Relaxed structures from a DFT study of these cases:
- an O vacancy with added 2 H near the interface of monoclinic HfO2(001) on amorphous SiO2
- an O vacancy near the interface of monoclinic HfO2(001) on amorphous SiO2

They can include metastable forms and reference structures, such as a clean host or a free molecule. Learned potentials proposed many of the starting structures, and made any amorphous part.

A periodic cell (H2Hf50O177Si39, charge +2), relaxed in r2SCAN:
268
Lattice="11.4649 0 0 0.1224 11.5557 0 0 0 26.6217" pbc="T T T"
O 0.53 4.087 0.04
O 10.484 1.846 0.09
O 2.885 8.651 0.082
O 7.937 8.861 0.115
O 3.444 11.327 0.103
O 1.182 6.74 0.208
O 6.117 4.167 0.296
O 2.773 2.299 0.509
O 9.647 5.298 0.549
O 0.591 9.315 0.503
O 7.45 0.274 0.604
Hf 5.682 11.413 0.644
O 5.475 7.017 0.741
Hf 3.562 6.788 0.911
Hf 9.996 9.026 0.957
Hf 0.773 2.244 1.201
Hf 7.735 4.511 1.213
Hf 9.122 0.801 1.377
Hf 4.698 3.195 1.364
Hf 2.401 10.102 1.539
Hf 0.128 5.591 1.562
Hf 6.818 8.017 1.665
O 1.183 0.321 1.78
O 8.293 2.708 1.802
O 3.593 4.915 1.752
O 5.835 9.75 1.892
O 10.634 7.369 2.009
O 5.458 1.463 2.367
O 10.123 10.707 2.401
O 0.902 3.784 2.534
O 7.741 6.181 2.459
O 3.28 8.361 2.564
O 10.806 1.761 2.736
O 8.609 8.684 2.724
O 6.286 4.043 2.817
O 1.65 6.282 2.838
O 3.827 10.968 2.82
O 3.519 2.858 3.222
O 10.32 5.127 3.238
O 8.125 0.568 3.268
O 1.228 9.74 3.27
O 5.877 7.594 3.49
Hf 0.207 0.011 3.635
Hf 7.132 2.304 3.654
Hf 2.606 4.628 3.674
Hf 9.492 6.977 3.688
Hf 4.827 9.36 3.745
Hf 3.966 1.072 4.016
Hf 10.846 3.365 4.132
Hf 6.317 5.705 4.147
Hf 1.762 7.943 4.104
Hf 8.664 10.321 4.073
O 1.927 0.795 4.422
O 8.842 3.036 4.516
O 4.314 5.396 4.476
O 6.649 10.044 4.469
O 11.217 7.566 4.579
O 5.859 1.329 5.038
O 1.29 3.642 5.098
O 8.213 5.934 5.118
O 10.537 10.556 5.055
O 3.624 8.262 5.156
O 11.133 1.476 5.343
O 6.59 3.806 5.387
O 2.047 6.082 5.425
O 8.937 8.394 5.381
O 4.38 10.727 5.404
O 3.586 2.078 5.9
O 1.35 8.996 5.929
O 8.275 11.333 5.916
O 10.484 4.389 5.966
O 5.949 6.629 6.046
Hf 1.582 1.765 6.264
Hf 8.476 4.056 6.333
Hf 3.917 6.353 6.336
Hf 10.84 8.624 6.326
Hf 6.295 10.983 6.288
Hf 9.905 0.425 6.69
Hf 5.312 2.78 6.682
Hf 3.073 9.671 6.723
Hf 0.754 5.072 6.774
Hf 7.708 7.343 6.756
O 6.72 9.14 7.125
O 2.151 11.47 7.055
O 8.964 2.231 7.16
O 4.365 4.564 7.155
O 11.295 6.869 7.252
O 6.19 1.082 7.666
O 1.642 3.377 7.716
O 3.993 7.956 7.746
O 10.883 10.291 7.662
O 8.561 5.671 7.77
O 0.093 1.299 7.957
O 7.016 3.628 8.001
O 2.423 5.946 8.064
O 9.333 8.217 8.055
O 4.791 10.521 8.056
O 8.758 0.031 8.514
O 4.252 2.475 8.517
O 2.016 9.31 8.534
O 11.134 4.712 8.632
O 6.643 7.026 8.689
Hf 5.563 8.73 8.825
Hf 7.905 1.853 8.898
Hf 1.112 11.146 8.873
Hf 3.296 4.253 8.977
Hf 10.207 6.506 9.066
Hf 4.674 0.707 9.255
Hf 9.495 9.859 9.33
Hf 0.156 2.904 9.372
Hf 7.089 5.178 9.425
Hf 2.438 7.56 9.476
O 2.733 0.25 9.678
O 7.377 9.363 9.843
O 9.629 2.402 9.884
O 5.087 4.898 9.889
O 0.5 7.109 9.952
O 11.291 10.142 10.202
O 6.546 0.714 10.297
O 2.019 3.196 10.308
H 7.632 8.531 10.287
O 8.937 5.341 10.394
O 4.417 7.875 10.397
O 7.299 3.235 10.529
O 0.48 0.995 10.555
H 5.214 10.184 10.621
O 2.847 5.637 10.669
O 9.649 7.909 10.739
O 4.321 1.672 11.052
O 8.989 10.947 11.123
O 2.094 8.806 11.176
O 11.24 3.866 11.263
Hf 2.323 1.203 11.546
Hf 9.212 3.611 11.588
O 6.709 6.12 11.557
Hf 4.72 5.842 11.694
Hf 7.123 10.507 11.733
Hf 6.135 2.164 11.826
Hf 0.093 8.209 11.767
Hf 3.855 9.378 11.926
Hf 10.775 11.547 11.856
Hf 1.542 4.581 12.052
O 3.103 11.113 12.277
O 7.537 8.742 12.368
O 5.022 3.844 12.525
Hf 8.413 6.973 12.474
O 1.454 6.832 12.612
O 10.985 9.823 12.7
O 9.671 1.653 12.829
O 2.543 2.878 12.848
O 7.262 0.66 12.929
O 3.998 7.667 13.034
O 0.763 0.614 13.13
O 7.621 3.06 13.05
O 9.346 4.926 13.102
O 5.48 10.517 13.073
O 10.484 7.04 13.21
O 3.282 5.35 13.315
O 4.775 1.575 13.594
Si 3.986 3.089 13.577
Si 2.702 6.84 13.643
Si 8.29 1.723 13.697
O 0.463 4.728 13.676
Si 10.586 5.541 13.983
Si 5.036 0.039 14.266
O 1.617 9.79 14.261
O 8.072 6.926 14.409
Si 0.871 11.268 14.475
O 10.812 11.036 15.027
O 3.86 3.46 15.091
O 2.292 7.38 15.106
O 3.939 10.983 15.076
O 8.22 1.692 15.309
O 6.154 0.258 15.389
O 8.963 9.14 15.524
O 10.389 5.362 15.571
Si 1.608 8.787 15.563
O 1.56 0.402 15.708
Si 8.248 7.693 15.815
O 11.518 8.657 15.953
Si 10.351 9.803 16.003
Si 6.894 1.395 16.267
Si 2.93 11.112 16.33
O 6.003 2.749 16.425
O 6.786 7.863 16.439
Si 4.604 3.586 16.516
O 4.774 5.171 16.743
O 2.447 9.594 16.701
O 9.092 6.952 17.004
Si 10.286 5.867 17.114
O 10.227 10.378 17.484
O 3.468 0.337 17.559
O 3.552 2.985 17.566
O 0.218 6.553 17.552
O 7.196 0.791 17.726
O 4.587 7.716 17.665
Si 6.092 8.332 17.809
Si 4.238 6.147 17.933
O 6.319 9.921 17.861
O 2.665 5.973 18.15
O 10.025 4.724 18.266
Si 3.101 1.687 18.403
O 1.523 1.67 18.701
Si 7.034 11.081 18.738
Si 1.246 6.372 18.787
Si 10.074 10.597 19.071
O 5.059 5.645 19.229
O 6.68 7.72 19.202
O 8.476 10.683 19.375
O 10.747 0.382 19.468
O 1.38 7.74 19.613
O 3.995 1.716 19.726
Si 10.74 4.399 19.725
O 0.681 5.205 19.747
Si 0.402 1.47 19.864
O 10.774 9.375 19.874
O 5.951 11.36 19.898
O 11.052 2.847 19.986
Si 6.19 6.439 20.062
O 7.442 5.482 20.349
Si 0.751 8.931 20.48
O 1.83 10.151 20.459
Si 4.837 0.771 20.723
O 9.84 4.863 20.988
O 1.2 1.02 21.224
O 5.869 1.696 21.537
O 5.482 6.819 21.48
Si 8.363 5.014 21.592
Si 2.206 11.25 21.606
O 3.814 11.546 21.598
O 5.241 4.186 21.968
O 0.552 8.487 22.032
O 7.771 3.591 22.164
Si 6.269 2.999 22.377
Si 5.041 5.688 22.549
O 8.315 6.171 22.753
O 1.709 10.613 23.038
O 3.542 5.813 23.078
Si 0.745 9.326 23.399
O 6.064 2.495 23.916
O 5.986 5.81 23.863
Si 7.377 6.578 24.024
O 10.773 9.791 23.963
O 10.127 0.693 24.317
O 1.685 4.718 24.347
O 7.107 8.146 24.276
O 11.245 2.979 24.399
Si 3.207 5.177 24.534
O 8.274 10.408 24.493
O 3.528 1.416 24.582
O 1.335 8.388 24.583
O 10.671 5.486 24.758
Si 9.804 10.759 24.791
Si 4.798 2.432 24.889
O 4.102 3.879 24.939
Si 0.318 4.361 25.047
Si 11.088 1.609 25.187
Si 7.27 9.408 25.285
O 8.104 6.008 25.374
O 1.119 1.067 25.679
O 3.457 6.228 25.685
O 5.935 10.193 25.709
Si 9.664 6.203 25.788
Si 2.754 1.09 25.969
O 10.125 7.713 26.015
Si 1.385 8.219 26.178
O 5.203 1.828 26.367
O 9.968 10.774 26.418

A periodic cell (H2Hf50O177Si39, charge +3, net moment 1 μB), relaxed in r2SCAN:
268
Lattice="11.4649 0 0 0.1224 11.5557 0 0 0 26.6217" pbc="T T T"
O 0.531 4.088 0.018
O 10.483 1.817 0.084
O 1.261 6.731 0.119
O 2.934 8.652 0.091
O 7.945 8.825 0.101
O 3.448 11.329 0.083
O 6.125 4.159 0.283
O 2.774 2.295 0.521
O 9.663 5.269 0.536
O 0.618 9.278 0.481
O 7.456 0.241 0.599
O 5.368 7.014 0.731
Hf 5.684 11.396 0.655
Hf 9.998 9.004 0.954
Hf 3.484 6.817 1.113
Hf 0.772 2.217 1.19
Hf 7.745 4.478 1.201
Hf 9.123 0.773 1.376
Hf 4.718 3.181 1.377
Hf 2.415 10.117 1.54
Hf 0.107 5.543 1.574
Hf 6.795 7.97 1.627
O 1.185 0.302 1.763
O 8.297 2.674 1.786
O 3.616 4.894 1.757
O 5.849 9.719 1.883
O 10.677 7.344 1.991
O 5.467 1.439 2.363
O 7.736 6.159 2.42
O 10.131 10.674 2.389
O 0.908 3.773 2.52
O 3.288 8.355 2.578
O 10.816 1.739 2.724
O 8.607 8.648 2.701
O 6.294 4.015 2.801
O 1.712 6.288 2.763
O 3.85 10.951 2.8
O 3.537 2.848 3.232
O 10.336 5.108 3.211
O 8.139 0.544 3.267
O 1.244 9.729 3.262
O 5.87 7.566 3.461
Hf 7.138 2.278 3.65
Hf 0.329 11.548 3.64
Hf 2.615 4.604 3.686
Hf 9.494 6.967 3.681
Hf 4.855 9.352 3.753
Hf 3.97 1.052 4.021
Hf 10.859 3.332 4.133
Hf 6.316 5.678 4.138
Hf 1.755 7.937 4.128
Hf 8.67 10.292 4.071
O 1.93 0.78 4.406
O 8.854 3.024 4.487
O 4.313 5.387 4.465
O 6.658 10.025 4.458
O 11.221 7.548 4.563
O 5.863 1.312 5.028
O 10.543 10.541 5.041
O 1.299 3.627 5.087
O 8.22 5.922 5.081
O 3.636 8.254 5.154
O 11.137 1.462 5.329
O 6.596 3.786 5.36
O 2.048 6.073 5.403
O 8.947 8.377 5.369
O 4.386 10.72 5.387
O 3.584 2.056 5.893
O 10.491 4.375 5.943
O 1.355 8.971 5.928
O 8.277 11.299 5.915
O 5.955 6.598 6.028
Hf 1.582 1.739 6.268
Hf 8.484 4.033 6.307
Hf 3.922 6.359 6.349
Hf 10.842 8.616 6.338
Hf 6.293 10.965 6.295
Hf 9.901 0.407 6.692
Hf 5.311 2.763 6.666
Hf 7.706 7.326 6.745
Hf 3.096 9.658 6.74
Hf 0.753 5.065 6.772
O 2.133 11.449 7.041
O 8.953 2.219 7.135
O 4.374 4.555 7.146
O 6.709 9.108 7.083
O 11.284 6.853 7.239
O 6.184 1.067 7.647
O 10.858 10.269 7.649
O 1.638 3.364 7.706
O 8.557 5.636 7.736
O 3.99 7.951 7.76
O 0.081 1.292 7.943
O 7.003 3.604 7.961
O 4.787 10.508 8.03
O 2.428 5.927 8.05
O 9.314 8.182 8.07
O 8.792 0.054 8.523
O 4.248 2.463 8.499
O 1.996 9.307 8.519
O 11.122 4.707 8.618
O 6.644 7.005 8.669
Hf 7.895 1.84 8.891
Hf 5.674 8.766 8.879
Hf 1.066 11.125 8.869
Hf 3.296 4.23 8.962
Hf 10.214 6.505 9.078
Hf 4.655 0.687 9.242
Hf 7.083 5.141 9.332
Hf 0.14 2.895 9.361
Hf 2.474 7.578 9.436
Hf 9.369 9.827 9.363
O 2.701 0.253 9.652
O 7.301 9.572 9.756
O 9.603 2.435 9.87
O 5.089 4.896 9.904
O 0.522 7.117 9.906
O 11.243 10.13 10.195
O 6.53 0.77 10.266
O 1.995 3.195 10.298
O 8.868 5.367 10.38
O 4.453 7.852 10.418
O 0.451 0.995 10.538
O 7.278 3.273 10.515
H 5.132 10.216 10.595
O 2.823 5.614 10.665
O 9.71 7.89 10.795
O 4.297 1.666 11.037
O 2.116 8.809 11.139
O 11.208 3.887 11.248
O 8.973 10.93 11.157
H 6.552 7.287 11.437
Hf 2.304 1.194 11.526
Hf 9.181 3.628 11.576
O 6.642 6.32 11.599
Hf 7.1 10.464 11.635
Hf 4.576 5.81 11.698
Hf 0.142 8.244 11.728
Hf 6.114 2.165 11.803
Hf 10.764 11.537 11.85
Hf 3.863 9.382 11.936
Hf 1.495 4.559 12.057
O 7.46 8.69 12.317
O 3.077 11.102 12.257
O 4.991 3.857 12.516
Hf 8.581 7.066 12.534
O 1.442 6.812 12.571
O 10.985 9.817 12.7
O 9.651 1.666 12.79
O 2.525 2.869 12.838
O 7.227 0.677 12.875
O 7.616 3.08 13.024
O 3.963 7.636 13.027
O 5.47 10.505 13.032
O 0.758 0.62 13.107
O 9.333 5.006 13.073
O 3.225 5.335 13.318
O 10.549 7.082 13.278
O 4.765 1.569 13.577
Si 3.969 3.07 13.573
Si 2.654 6.834 13.643
Si 8.264 1.719 13.656
O 0.433 4.71 13.688
Si 10.581 5.553 14.011
Si 5.046 0.024 14.234
O 1.604 9.789 14.248
O 8.164 7.038 14.447
Si 0.877 11.281 14.457
O 3.95 10.96 15.045
O 10.815 11.076 15.006
O 3.854 3.472 15.079
O 2.228 7.373 15.096
O 8.205 1.691 15.268
O 6.161 0.239 15.358
O 10.353 5.358 15.589
Si 1.582 8.799 15.561
O 8.941 9.246 15.631
O 1.585 0.407 15.679
Si 8.281 7.767 15.879
O 11.496 8.708 15.978
Si 10.362 9.887 16.037
Si 6.891 1.383 16.237
Si 2.947 11.103 16.304
O 5.986 2.727 16.402
Si 4.595 3.572 16.51
O 6.805 7.86 16.484
O 2.455 9.591 16.681
O 4.785 5.151 16.764
O 9.143 7.015 17.042
Si 10.3 5.891 17.127
O 3.483 0.327 17.534
O 3.53 2.97 17.547
O 0.26 6.545 17.518
O 10.317 10.517 17.499
O 7.204 0.787 17.696
O 4.582 7.705 17.658
Si 6.072 8.348 17.827
Si 4.247 6.137 17.943
O 6.282 9.94 17.862
O 2.678 5.949 18.17
O 10.03 4.766 18.29
Si 3.092 1.667 18.383
O 1.514 1.625 18.687
Si 7.034 11.091 18.721
Si 1.264 6.402 18.777
Si 10.085 10.649 19.086
O 6.64 7.771 19.244
O 5.061 5.662 19.254
O 8.478 10.674 19.341
O 10.711 0.432 19.572
O 1.415 7.801 19.551
O 3.986 1.709 19.708
Si 10.751 4.445 19.744
O 0.664 5.295 19.786
Si 0.413 1.5 19.881
O 10.787 9.404 19.857
O 5.981 11.395 19.902
O 11.112 2.904 19.986
Si 6.171 6.477 20.09
O 7.436 5.537 20.375
Si 0.774 8.969 20.439
O 1.835 10.204 20.438
Si 4.839 0.787 20.713
O 9.831 4.867 21.01
O 1.232 1.073 21.238
O 5.839 1.732 21.547
O 5.456 6.842 21.516
O 3.707 0.001 21.601
Si 8.355 5.036 21.601
Si 2.219 11.288 21.595
O 5.183 4.213 22.008
O 0.593 8.499 21.991
O 7.734 3.624 22.163
Si 6.238 3.032 22.379
Si 5.027 5.717 22.588
O 8.317 6.176 22.782
O 1.704 10.645 23.022
O 3.539 5.877 23.17
Si 0.769 9.338 23.355
O 6.052 2.547 23.93
O 5.978 5.813 23.899
Si 7.373 6.58 24.04
O 10.79 9.738 23.954
O 10.149 0.643 24.302
O 1.641 4.651 24.295
O 7.089 8.143 24.277
O 11.192 2.949 24.392
Si 3.134 5.129 24.535
O 1.409 8.414 24.536
O 8.286 10.385 24.488
O 3.522 1.476 24.583
O 10.653 5.47 24.736
Si 9.822 10.714 24.775
Si 4.805 2.462 24.914
O 4.097 3.926 25.015
Si 0.271 4.324 25.026
Si 11.081 1.573 25.181
Si 7.272 9.402 25.281
O 8.094 6.018 25.401
O 1.126 1.078 25.678
O 5.94 10.185 25.714
O 3.203 6.197 25.776
Si 9.663 6.186 25.783
Si 2.763 1.102 25.967
O 10.162 7.68 26.017
Si 1.457 8.263 26.123
O 5.207 1.826 26.374
O 9.988 10.73 26.405

A periodic cell (H2Hf50O177Si39, charge +3, net moment 1 μB), relaxed in r2SCAN:
268
Lattice="11.4649 0 0 0.1224 11.5557 0 0 0 26.6217" pbc="T T T"
O 0.538 4.087 0.026
O 10.492 1.814 0.093
O 1.269 6.728 0.125
O 2.935 8.653 0.093
O 7.949 8.809 0.097
O 3.458 11.331 0.091
O 6.143 4.159 0.298
O 2.782 2.297 0.527
O 9.658 5.271 0.527
O 0.621 9.276 0.49
O 7.463 0.24 0.6
O 5.368 7.015 0.734
Hf 5.694 11.39 0.654
Hf 10.001 8.999 0.957
Hf 3.483 6.814 1.114
Hf 0.78 2.216 1.2
Hf 7.759 4.47 1.22
Hf 9.129 0.767 1.384
Hf 4.729 3.178 1.385
Hf 2.421 10.114 1.546
Hf 0.107 5.541 1.577
Hf 6.796 7.968 1.631
O 1.194 0.302 1.773
O 8.308 2.667 1.803
O 3.623 4.891 1.761
O 5.858 9.721 1.892
O 10.677 7.339 1.997
O 5.47 1.434 2.371
O 7.739 6.157 2.432
O 10.136 10.669 2.397
O 0.908 3.772 2.527
O 3.292 8.351 2.582
O 10.822 1.735 2.735
O 8.609 8.645 2.704
O 6.302 4.007 2.816
O 1.714 6.285 2.763
O 3.852 10.945 2.814
O 3.538 2.843 3.236
O 10.329 5.101 3.211
O 8.139 0.535 3.271
O 1.246 9.725 3.265
O 5.871 7.562 3.462
Hf 0.334 11.544 3.648
Hf 7.145 2.271 3.665
Hf 2.617 4.6 3.688
Hf 9.494 6.964 3.688
Hf 4.86 9.349 3.762
Hf 3.977 1.05 4.03
Hf 10.854 3.329 4.144
Hf 6.319 5.677 4.147
Hf 1.758 7.935 4.131
Hf 8.672 10.287 4.078
O 1.935 0.771 4.418
O 8.853 3.017 4.509
O 4.317 5.385 4.468
O 6.662 10.013 4.476
O 11.225 7.543 4.567
O 5.868 1.311 5.04
O 10.545 10.536 5.048
O 1.299 3.623 5.092
O 8.224 5.918 5.099
O 3.638 8.251 5.159
O 11.141 1.455 5.339
O 6.598 3.79 5.38
O 2.051 6.069 5.4
O 8.95 8.373 5.373
O 4.394 10.714 5.402
O 3.59 2.054 5.899
O 1.359 8.972 5.93
O 8.28 11.304 5.916
O 10.489 4.376 5.952
O 5.955 6.609 6.028
Hf 1.589 1.732 6.275
Hf 8.479 4.041 6.333
Hf 10.845 8.614 6.34
Hf 6.299 10.96 6.31
Hf 3.924 6.359 6.35
Hf 9.904 0.401 6.7
Hf 5.314 2.768 6.683
Hf 0.76 5.058 6.769
Hf 7.708 7.321 6.759
Hf 3.1 9.649 6.752
O 8.961 2.218 7.147
O 4.366 4.554 7.143
O 6.737 9.117 7.118
O 2.15 11.447 7.062
O 11.293 6.85 7.24
O 6.187 1.068 7.662
O 1.639 3.358 7.706
O 10.861 10.267 7.654
O 8.57 5.641 7.769
O 3.997 7.944 7.768
O 0.089 1.279 7.95
O 7.007 3.617 7.992
O 2.417 5.931 8.046
O 4.799 10.498 8.046
O 9.324 8.184 8.067
O 8.768 0.035 8.527
O 4.24 2.46 8.504
O 1.991 9.292 8.523
O 11.133 4.699 8.621
O 6.639 6.995 8.658
Hf 7.898 1.85 8.883
Hf 5.672 8.746 8.9
Hf 1.07 11.11 8.877
Hf 3.299 4.242 8.967
Hf 10.221 6.494 9.063
Hf 4.644 0.686 9.246
Hf 0.161 2.888 9.361
Hf 7.086 5.175 9.423
Hf 9.364 9.814 9.366
Hf 2.467 7.557 9.456
O 2.709 0.225 9.679
O 7.306 9.507 9.839
O 9.628 2.407 9.864
O 5.088 4.881 9.883
O 0.499 7.116 9.935
O 11.222 10.125 10.198
O 6.527 0.747 10.283
O 2.019 3.191 10.297
O 8.937 5.369 10.43
O 4.432 7.868 10.412
O 0.467 0.981 10.543
O 7.319 3.24 10.519
O 2.849 5.636 10.646
H 5.119 10.24 10.596
O 9.635 7.896 10.793
O 4.309 1.666 11.041
O 2.089 8.828 11.146
O 8.964 10.931 11.17
O 11.243 3.855 11.25
Hf 2.313 1.2 11.539
O 6.705 6.122 11.532
Hf 9.225 3.57 11.579
Hf 7.07 10.573 11.579
Hf 4.71 5.862 11.677
Hf 6.117 2.206 11.815
Hf 0.104 8.22 11.755
Hf 10.773 11.528 11.848
Hf 3.828 9.392 11.922
Hf 1.55 4.58 12.035
Hf 8.495 6.864 12.346
O 3.114 11.133 12.307
O 5.008 3.85 12.522
O 7.487 8.756 12.501
O 1.466 6.841 12.588
O 10.994 9.819 12.708
O 9.652 1.657 12.795
O 2.537 2.878 12.837
O 7.227 0.695 12.873
O 7.626 3.085 13.041
O 4.001 7.681 13.034
O 5.511 10.494 13.04
O 0.752 0.612 13.111
O 9.344 4.957 13.065
O 10.509 7.037 13.203
O 3.281 5.36 13.292
H 7.153 8.737 13.41
O 4.766 1.569 13.587
Si 3.978 3.081 13.573
Si 2.704 6.847 13.632
Si 8.268 1.726 13.669
O 0.465 4.719 13.654
Si 10.6 5.541 13.967
Si 5.046 0.024 14.233
O 1.623 9.783 14.242
O 8.046 6.976 14.308
Si 0.879 11.265 14.458
O 10.826 11.04 15.025
O 3.853 3.476 15.08
O 2.285 7.373 15.097
O 3.968 10.939 15.054
O 8.216 1.68 15.278
O 6.172 0.234 15.351
O 10.374 5.334 15.542
Si 1.606 8.783 15.549
O 8.965 9.132 15.465
O 1.596 0.406 15.666
Si 8.242 7.682 15.75
O 11.514 8.651 15.93
Si 10.346 9.795 15.975
Si 6.893 1.376 16.241
Si 2.951 11.1 16.301
O 5.993 2.725 16.395
O 6.783 7.887 16.382
Si 4.605 3.576 16.503
O 2.442 9.594 16.685
O 4.796 5.155 16.752
O 9.063 6.928 16.94
Si 10.262 5.851 17.081
O 3.486 0.333 17.526
O 3.546 2.98 17.547
O 0.182 6.551 17.523
O 10.19 10.344 17.462
O 4.582 7.704 17.614
O 7.195 0.775 17.699
Si 6.083 8.325 17.766
Si 4.215 6.145 17.91
O 6.3 9.915 17.85
O 2.636 5.973 18.088
O 9.996 4.713 18.231
Si 3.093 1.676 18.372
O 1.511 1.648 18.652
Si 1.224 6.366 18.745
Si 7.023 11.075 18.722
Si 10.055 10.582 19.047
O 4.987 5.67 19.247
O 6.658 7.704 19.164
O 10.734 0.369 19.426
O 8.461 10.671 19.363
O 1.37 7.731 19.577
O 3.971 1.711 19.706
Si 10.72 4.388 19.685
O 0.657 5.201 19.71
Si 0.388 1.46 19.814
O 11.04 2.838 19.94
O 10.761 9.366 19.858
O 5.951 11.38 19.885
Si 6.149 6.448 20.048
O 7.395 5.48 20.329
Si 0.744 8.921 20.445
O 1.82 10.144 20.426
Si 4.816 0.773 20.704
O 9.809 4.846 20.945
O 1.186 1.021 21.179
O 5.815 1.71 21.55
O 5.466 6.832 21.487
Si 8.337 5.01 21.553
Si 2.189 11.253 21.563
O 3.797 11.538 21.575
O 5.184 4.204 22.001
O 0.562 8.474 22.003
O 7.73 3.599 22.136
Si 6.232 3.015 22.369
Si 5.035 5.715 22.569
O 8.309 6.165 22.721
O 1.681 10.632 23.001
O 3.551 5.874 23.163
Si 0.752 9.326 23.357
O 6.059 2.539 23.924
O 5.99 5.823 23.876
Si 7.392 6.582 23.997
O 10.777 9.732 23.961
O 10.157 0.642 24.312
O 1.664 4.635 24.302
O 7.115 8.147 24.25
O 11.202 2.948 24.401
Si 3.154 5.128 24.533
O 1.404 8.416 24.541
O 8.283 10.397 24.499
O 3.53 1.479 24.59
O 10.684 5.476 24.736
Si 9.82 10.716 24.784
Si 4.817 2.461 24.917
O 4.122 3.931 25.016
Si 0.289 4.321 25.032
Si 11.091 1.572 25.19
O 8.121 6.018 25.349
Si 7.277 9.392 25.276
O 1.135 1.075 25.684
O 5.943 10.167 25.719
O 3.217 6.2 25.771
Si 9.675 6.186 25.771
Si 2.772 1.104 25.974
O 10.175 7.679 26.021
Si 1.457 8.262 26.128
O 5.22 1.827 26.378
O 9.99 10.728 26.414
